Calculations on CsO2Sb [C2/c] with AM05 yield a calculated band gap of 2.37 eV.
With DFT (PBEsol), we obtain for GeSiN2O [Cc] (on the lattice of TiSiN2O) a calculated smallest direct gap of 2.910 eV.
With SevenNet-l3i5 (machine-learned potential), we obtain for CdO6SnTe [P312] an elastic constant C44 of 27.87 GPa, a Poisson's ratio (Hill average) of 0.325, a longitudinal speed of sound in a polycrystal of 5.042 km/s, a transverse speed of sound in a polycrystal of 2.566 km/s and an elastic Debye temperature of 358.7 K.
Calculations on NaLiZnSe2 [Cm] with PET-OMAD-S+D3(BJ) (machine-learned potential) yield a volume of 19.4 Å³ per atom.
With r2SCAN+D3(BJ), we obtain for TiSn2S3Se3 [P3m1] a lowest optical phonon at the zone centre (negative if imaginary) of 20.14 cm⁻¹.
With DFT (PBEsol), we obtain for BiCuFSr [P4/nmm] (remark: without LO-TO splitting) a highest zone-center phonon frequency of 300 cm⁻¹.
Calculations on Ba2RuN2 [I4/mmm] with r2SCAN meta-GGA yield a lattice constant a of 4.165 Å, a lattice constant c of 13.07 Å, a density of 5.913 g/cm³ and a mean distance to the nearest neighbour of 2.251 Å.
With DSH, we obtain for AlKS2 [I-4m2] a calculated band gap of 4.59 eV.
Calculations on TaCu2 [I4/mmm] with BEEF-vdW yield a density of states within about 0.2 eV of the Fermi level of 0.807 states/eV per atom and a mean Fermi velocity of 5.311 10⁵ m/s.
Calculations on GeSe5Sr4 [I4] with r2SCAN meta-GGA (remark: doubtful) yield a hole mass (harmonic mean over directions) of 0.957 m_e.
Calculations on W2O2IBr3 [P1] with rVV10 (remark: doubtful: it relaxed to a cell whose proportions differ from the given one's by over 8%) yield a volume of 23.0 Å³ per atom.
With DFT (PBEsol), we obtain for Au4Pd2Sr [I4/mmm] a resistivity at 300 K of 11.9 μΩ cm.